r2SCAN+rVV10 predicts that the band of the O-H stretch of weakly hydrogen-bonded OH bonded to Zr (one mode per cell) at the reacting site after the step O-HfCl3* + H2O → O-HfCl2(OH)* + HCl (earlier: HfCl4 binds at O-H and loses Cl as HCl) on ZrO₂(1̄11) (monoclinic, hydroxylated, 4.5 bridging OH/nm²) (1.3 nm² surface cell) (remark: the product may have lower forms) has an average bond length for the stretching mode of 0.964 Å, an axial component of the bond's Cartesian interatomic force constant of 48.3 eV/Å² and a H···O hydrogen bond distance of 2.29 Å. r2SCAN+rVV10 gives the band of the antisymmetric C-H stretch of CH3 bonded to N (the lower in wavenumber of 2 such; 6 modes per cell) at the reacting site after the step Ge-O-H* + Hf(NMe2)4 → Ge-O-Hf(NMe2)3* + HNMe2 (earlier: GeCl4 binds at O-H and loses Cl as HCl, then H2O replaces the grafted group's Cl with OH, releasing HCl (three times)) on α-cristobalite SiO2(101) with 4.9 single silanols per nm² (1.6 nm² cell) (remark: the product may have lower forms) an average bond length for the stretching mode of 1.101 Å and an axial component of the bond's Cartesian interatomic force constant of 27.4 eV/Å². PBEsol predicts that the band of the Mo-C stretch of C bonded to three Mo, O and Ru (one mode per cell) at the reacting site after the step Ru(dmbd)(CO)3 → Ru(dmbd)(CO)2* + CO* (dmbd = 2,3-dimethylbutadiene) on bare Mo(110) (1.1 nm² cell) (remark: the product may have lower forms) has an average bond length for the stretching mode of 2.167 Å. r2SCAN+rVV10 predicts that the band of the antisymmetric Si-N stretch of N bonded to Hf and two Si (one mode per cell) at the reacting site after the step N-H* + N-Hf(NH2)3* → (N)2Hf(NH2)2* + NH3 (earlier: HfCl4 binds at N-H and loses Cl as HCl, then NH3 replaces the grafted group's Cl with NH2, releasing HCl (three times)) on β-Si3N4(0001) with 6.0 NH2 and 6.0 NH per nm² (1.5 nm² cell) (remark: the product may have lower forms) has an average bond length for the stretching mode of 1.674 Å and an axial component of the bond's Cartesian interatomic force constant of 23.4 eV/Å². PBEsol predicts that the band of the Si-N stretch of NH bonded to C and Si (mixed with the rock of SiH2 bonded to N and O; one mode per cell) at the reacting site before the step O-H* + O-SiH2(NHtBu)* → (O)2SiH2* + tBuNH2 (earlier: SiH2(NHtBu)2 binds at O-H and loses NHtBu as tBuNH2) on amorphous InGaZnO₄ surface model (OH coverage = 6.9 nm⁻²) (1.2 nm² surface cell) (remark: one small patch, and a learned potential made the glass) has an average bond length for the stretching mode of 1.761 Å. r2SCAN+rVV10 gives the band of the C-H stretch of CH3 bonded to N (the higher in wavenumber of 2 such; 2 modes per cell) at the reacting site before the step NMe2* + H* → HNMe2 (earlier: HNMe2 dissociates at a bond to H) on bare Rh(111) (1.0 nm² cell) an average bond length for the stretching mode of 1.098 Å and an axial component of the bond's Cartesian interatomic force constant of 28.6 eV/Å². r2SCAN+rVV10 gives the band of the antisymmetric C-H stretch of CH3 bonded to N (the lower in wavenumber of 2 such; one mode per cell) at the reacting site after the step Hf(NEtMe)4 → Hf(NEtMe)3* + NEtMe* on bare buckled-dimer Ge(100)-p(2×2) surface (1.3 nm² surface cell) (remark: the product may have lower forms) an average bond length for the stretching mode of 1.101 Å, an axial component of the bond's Cartesian interatomic force constant of 27.4 eV/Å² and a weight of the assigned motion in the band of 78 %. PBEsol gives the band of the symmetric Si-C stretch of CH3 bonded to Si and W (one mode per cell) at the reacting site after the step SiMe3(NMe2) → SiMe3* + NMe2* on clean W(110) (1.1 nm² surface cell) (remark: the product may have lower forms) an average bond length for the stretching mode of 1.918 Å.